At the r²SCAN level, a Zn atom (bonded to 3 O and 1 H; to 4 O without the defect; 1.94 Å from the defect) at an O vacancy holding one H (charge +1; as H on metal; the missing O was bonded to 1 Ga and 2 Zn; nearest metals Ga at 1.8 Å, Zn at 2.1 Å, Zn at 2.8 Å, In at 3.1 Å and Ga at 3.7 Å) in reduced-density amorphous InGaZnO<sub>4</sub> (ρ = 4.75 g cm⁻³) (remark: not checked against measurements; a learned potential made the glass; without the cell's charged background, about 0.2 eV higher per unit of positive charge; with the core hole its sign may differ) shows an initial-state contribution to the Zn 1s binding energy shift from the average over Zn atoms in the defect-free film of 0.85 eV and a Zn 1s binding energy shift without final-state effects, relative to the same atom in the absence of the defect of 1.01 eV.